amorphous Si95P5 oxide was studied in r2SCAN (remark: a learned potential made the glass), where its εs equals 3.822.

An yttrium dopant on a silicon site (Y_Si) in amorphous SiN1.333 (mean over sites) was studied in HSE06 (remark: this method failed its lab check in oxides; a learned potential made the glass; the carrier often lies away from the defect), where its trap level Et − Ev (−1/0) equals 0.80 eV and its trap depth Ec − Et (−1/0) equals 3.41 eV.

Within r2SCAN+rVV10, amorphous tin-arsenic-selenium (13 at.% Sn, 16 at.% As and 71 at.% Se) (remark: a learned potential made the glass; its conductivities tend to be high) is found to have a Cahill-Pohl minimum thermal conductivity at 300 K of 0.26 W/mK, a Cahill-Pohl lower limit to the thermal conductivity at high T of 0.26 W/mK, a longitudinal acoustic (LA) sound velocity vLA of 2.18 km/s and a shear sound velocity of 1.18 km/s.

Within HSE06, silicon on the oxygen site (Si_O) in amorphous Hf2Si2N2O5 (remark: this method missed its lab check in oxides; a learned potential made the glass) is found to have a standard deviation of the site distribution of vertical levels for the +2 to +1 transition, referenced to the valence band top of 0.19 eV, a standard deviation of the site distribution of vertical levels for the +1 to +2 transition, referenced to the valence band top of 0.72 eV, a standard deviation of the site distribution of vertical levels for the +1 to 0 transition, referenced to the valence band top of 0.40 eV, a standard deviation of the site distribution of vertical levels for the 0 to +1 transition, referenced to the valence band top of 0.72 eV, a standard deviation of the site distribution of vertical levels for the -1 to 0 transition, referenced to the valence band top of 0.57 eV and a standard deviation of the site distribution of vertical levels for the -2 to -1 transition, referenced to the valence band top of 0.44 eV.